Simulation summary

Task: estimate the HSE result for O_i defect in amorphous Ga-Zn oxide, cation ratio Ga:Zn = 1:2 (site whose relaxed q = 0 state is a peroxy group, bonds in Å: first O to Ga 1.89 and Zn 1.98, second O to Zn 1.96 and 1.98) (remark: a learned potential made the glass; not checked against measurements, and a related check on crystals missed; the RPA puts such levels lower in energy; one site in one model; includes a lasting rearrangement of the glass).
Answer: charge-state transition level (0/2-) under the CBM 1.52 eV

Q: What does DD-RSH-CAM give for an interstitial Cu atom in ordered Ge0.25Si0.75 (P-4m2) (alloy with an ordered atomic arrangement) (remark: a lower state may be missing; a less sure level; may be too deep; less sure for a partly filled d or f shell; this method missed its lab check)?
A: The charge-state transition level (+/0) under the CBM is 0.09 eV.

Task: estimate the HSE06 (relaxed in HSE06) result for interstitial O in amorphous InGaZnO4 (at a site where it rests at charge 0 as a peroxide ion, with O bonded to In at 2.22 Å, and O bonded to Ga at 1.92 Å, Ga at 2.08 Å, In at 2.39 Å) (remark: a learned potential made the glass; not checked against measurements, and a related check on crystals missed; one site in one model; a lower form exists; includes a lasting rearrangement of the glass).
Answer: charge-state transition level (-/2-) under the CBM 1.35 eV, charge-state transition level (0/2-) referenced to the VBM 1.51 eV and charge-state transition level (-/2-) referenced to the VBM 1.38 eV

Task: estimate the HSE06 (relaxed in HSE06) result for O_i defect in amorphous In-Zn oxide, cation ratio In:Zn = 1:1 (site hosting a peroxo group at defect charge 0, one O having Zn neighbors at 1.96 and 2.09 Å, its partner Zn at 2.06 Å and In at 2.13 Å) (remark: a learned potential made the glass; not checked against measurements, and a related check on crystals missed; the RPA puts such levels lower in energy; one site in one model).
Answer: charge-state transition level (0/2-) under the CBM 0.51 eV